PET-OMat-S (machine-learned potential) gives ordered AlAs0.875Sb0.125 (Pm) a lowest optical phonon frequency at Γ (imaginary shown as negative) of 57.01 cm⁻¹.
SevenNet-l3i5 (machine-learned potential) gives Tl2Pb2CuO6 (I4/mmm) an atomic volume of 15.5 Å³ per atom.